When K2AgAl3F12 in R-3m is calculated with r2SCAN meta-GGA, the cell volume per atom is 13.5 Å3/atom.